ωB97M-V//r2SCAN+rVV10 run on amorphous SiO2 with a surface OH concentration of 4.1 × 10¹⁴ cm⁻², etch step (*O)3Si(OH) + HF(g) + MeOH(g) → (*O)3SiF + CH3OH(g) + H2O(g) (HF replacing OH, with MeOH as the proton's relay), initial d(Si–O) = 1.59, 1.61, 1.64, 1.65 Å at one Si site, 1.45 nm² supercell (remark: not checked against measurements; a better way to the gas may need less; one patch of a glass that a learned potential made; one site of one small amorphous model; the surface is metastable, as it has a lower form) finished: desorption energy of both gaseous products = 0.81 eV